Simulation summary

## cyclo[C(O)CCH2CHCHCHCHCH]* on Rh(100)
optB88-vdW//rev-vdW-DF2 results
remark: the same calculation in rev-vdW-DF2 missed its lab check
formation energy referenced to gas-phase H2O, CH4 and H2: 7.43 eV

## CpMo(CO)2(allyl) + GeH4 → CpMo(CO)2H + GeH3CH2CHCH2 exchange in the gas phase
transition-state theory with Eckart tunneling on ωB97M-V//ωB97X-D3(BJ) results
remark: not checked against measurements
decadic logarithm of the fraction of reactive collisions in the infinite-pressure limit at 100 °C: -26.8
decadic logarithm of the fraction of reactive collisions in the infinite-pressure limit at 200 °C: -22.0
decadic logarithm of the fraction of reactive collisions in the infinite-pressure limit at 300 °C: -18.8
decadic logarithm of the fraction of reactive collisions in the infinite-pressure limit at 400 °C: -16.6

## Si0.5Ge0.5(100) with coadsorbed OH (on every dimer Si) and H (on every dimer Ge) in an alternating-side pattern along the row, etch step (*GeH)(*Si)2Si(OH) + HF(g) + H2O(g) → (*Si)2SiF(OH) + *GeH2 + H2O(g) (HF breaking the Si-Ge dimer bond, with H2O as the proton's relay), scission of the 2.47 Å bond at the Si center initially coordinated by one O (1.66 Å), two Si (2.35, 2.36 Å) and one Ge (2.47 Å), 1.22 nm² cell
r2SCAN+rVV10 results
remark: not checked against measurements; one random arrangement of the alloy
simultaneous adsorption energy of both reactant molecules (below zero when bound): -1.32 eV
E_rxn (non-interacting products minus non-interacting reactants): -1.56 eV
ΔE_rxn from isolated reactants to adsorbed products (before desorption): -1.89 eV
desorption energy of the gas-phase product: 0.33 eV

## Si3N4 (amorphous, surface NH2: 4.3 nm⁻², surface NH: 4.3 nm⁻²), etch step (*N)SiF3 + HF(g) + HF(g) → *NH + HF(g) + SiF4(g) (HF breaking the last Si-N back bond, with a second HF as the proton's relay; once the site has reacted with 2 HF; the site also has a dative bond to *NH2), initial coordination shell of Si: three F at 1.61, 1.61 and 1.63 Å, two N at 1.73 and 2.15 Å, rupture of the 1.73 Å bond, supercell area 1.16 nm²
HSE06-D3(BJ)//r2SCAN+rVV10 with a CCSD(T) cluster correction results
remark: not checked against measurements; its edge-sharing tetrahedra may be unusually reactive; one patch of a glass that a learned potential made; one site of one small amorphous model; the by-product is still bonded; the surface is metastable, as it has a lower form
ΔE_rxn from isolated reactants to adsorbed products (before desorption): -1.40 eV
total desorption energy of the two gaseous products: 0.89 eV